DFT results

| Compound | Symmetry | Functional | Result |
|---|---|---|---|
| AgCuF3 | C2/c | r2SCAN+U | average Ag Bader charge 0.80 e; average Cu Bader charge 1.44 e; average F Bader charge -0.75 e |
| C8H7ClO | P212121 | r2SCAN+rVV10 | average C Bader charge 0.11 e; average H Bader charge 0.08 e; average O Bader charge -1.20 e; average Cl Bader charge -0.24 e |